DFT results

Within r2SCAN meta-GGA, Ir₂SrTa₂ (No. 139) is found to have a calculated energy gap of 0.0 eV.

Within r2SCAN meta-GGA, TiTa4W3 (Pmmm) is found to have a calculated energy gap of 0.0 eV.